compound; symmetry; case; functional; remark; result
cubic Pt3Cd intermetallic; Pm-3m; constrained to the Pt3In lattice; GGA-PBEsol; -; "Drude plasma energy ħω_p averaged over directions 6.252 eV; direction-averaged ρλ 6.721 10⁻¹⁶ Ω m²"
trigonal VWCN; P3m1; uniaxial ε_[11-20] = +1.6%, ε⊥ = 0; GGA-PBEsol; doubtful: the differences between the cells may be largely numerical noise or rounding; "Drude plasma energy ħω_p averaged over directions 2.105 eV; direction-averaged ρλ 33.26 10⁻¹⁶ Ω m²"
tetragonal Hf2TiRh3 intermetallic; P4/mmm; -; r²SCAN; doubtful: two programs disagree under PBEsol; "Drude plasma energy ħω_p averaged over directions 4.685 eV; Drude plasma frequency for light polarized along c 3.071 eV; direction-averaged ρλ 9.869 10⁻¹⁶ Ω m²; ρ × λ parallel to the c axis 21.72 10⁻¹⁶ Ω m²"
In5Ge; Cmmm; on the lattice of In5Sn; r²SCAN; doubtful: a control may not isolate what it is meant to, or may not be quite as described; "Drude plasma energy ħω_p averaged over directions 7.966 eV; direction-averaged ρλ 9.368 10⁻¹⁶ Ω m²"
rhombohedral SrIr2Zn intermetallic; R-3m; -; r²SCAN; doubtful: two programs disagree under PBEsol; "Drude plasma energy ħω_p averaged over directions 2.605 eV; ρ × λ parallel to the c axis 251.8 10⁻¹⁶ Ω m²"
TiRu3B; Pm-3m; -; GGA-PBEsol; -; "Drude plasma energy ħω_p averaged over directions 4.312 eV; direction-averaged ρλ 12.83 10⁻¹⁶ Ω m²; ν (Hill average) 0.248; aggregate compressional wave velocity VP 7.157 km/s; S-wave velocity of the polycrystalline material 4.143 km/s; Debye characteristic temperature from elastic data 583.6 K"
hexagonal ordered Hf0.5Ti0.5B2; P6/mmm; superlattice with 1/1 periodicity; GGA-PBEsol; -; "Drude plasma energy ħω_p averaged over directions 4.043 eV; ab-plane unscreened plasma frequency 4.244 eV; Drude plasma frequency for light polarized along c 3.609 eV; direction-averaged ρλ 22.00 10⁻¹⁶ Ω m²; ρλ perpendicular to the c-axis 19.48 10⁻¹⁶ Ω m²; ρ × λ parallel to the c axis 29.68 10⁻¹⁶ Ω m²"
cubic hafnium indium boride (Hf3InB); Pm-3m; -; GGA-PBEsol; -; "Drude plasma energy ħω_p averaged over directions 3.580 eV; direction-averaged ρλ 16.71 10⁻¹⁶ Ω m²; ν (Hill average) 0.219; aggregate compressional wave velocity VP 4.691 km/s; S-wave velocity of the polycrystalline material 2.815 km/s; Debye characteristic temperature from elastic data 348.1 K"
cubic zirconium indium boride (Zr3InB); Pm-3m; -; GGA-PBEsol; -; "Drude plasma energy ħω_p averaged over directions 3.329 eV; direction-averaged ρλ 16.79 10⁻¹⁶ Ω m²; ν (Hill average) 0.224; aggregate compressional wave velocity VP 5.855 km/s; S-wave velocity of the polycrystalline material 3.490 km/s; Debye characteristic temperature from elastic data 426.2 K"
Pd2AuSbSn; P3m1; -; GGA-PBEsol; -; "Drude plasma energy ħω_p averaged over directions 5.381 eV; ab-plane unscreened plasma frequency 5.529 eV; Drude plasma frequency for light polarized along c 5.071 eV; direction-averaged ρλ 12.80 10⁻¹⁶ Ω m²; ρλ perpendicular to the c-axis 12.33 10⁻¹⁶ Ω m²; ρ × λ parallel to the c axis 13.87 10⁻¹⁶ Ω m²"
tetragonal strontium aluminum silicide (SrAl3Si); I4mm; -; r²SCAN; -; "Drude plasma energy ħω_p averaged over directions 5.172 eV; ab-plane unscreened plasma frequency 6.028 eV; Drude plasma frequency for light polarized along c 2.752 eV; direction-averaged ρλ 16.52 10⁻¹⁶ Ω m²; ρλ perpendicular to the c-axis 12.58 10⁻¹⁶ Ω m²; ρ × λ parallel to the c axis 44.22 10⁻¹⁶ Ω m²"
rhombohedral hafnium nickel silicide (HfNiSi4); R-3m; constrained to the TiNiSi4 lattice; GGA-PBEsol; -; "Drude plasma energy ħω_p averaged over directions 3.404 eV; direction-averaged ρλ 22.96 10⁻¹⁶ Ω m²; ρλ perpendicular to the c-axis 26.93 10⁻¹⁶ Ω m²"
trigonal GeSi2C2Sn; P3m1; strained +1.8% in shear between [1-100] and [11-20]; r²SCAN; doubtful; Drude plasma energy ħω_p averaged over directions 2.481 eV
cubic WAgNi4 intermetallic; F-43m; -; GGA-PBEsol; -; "Drude plasma energy ħω_p averaged over directions 3.169 eV; direction-averaged ρλ 10.24 10⁻¹⁶ Ω m²; ν (Hill average) 0.311; aggregate compressional wave velocity VP 5.622 km/s; S-wave velocity of the polycrystalline material 2.946 km/s; Debye characteristic temperature from elastic data 429.0 K"
cubic SrPt4Ag intermetallic; F-43m; -; GGA-PBEsol; -; "Drude plasma energy ħω_p averaged over directions 4.144 eV; direction-averaged ρλ 15.13 10⁻¹⁶ Ω m²; ν (Hill average) 0.323; aggregate compressional wave velocity VP 4.081 km/s; S-wave velocity of the polycrystalline material 2.086 km/s; Debye characteristic temperature from elastic data 265.2 K"
orthorhombic calcium indium germanide (Ca3In2Ge); Cmmm; -; r²SCAN; -; "Drude plasma energy ħω_p averaged over directions 3.784 eV; direction-averaged ρλ 29.58 10⁻¹⁶ Ω m²"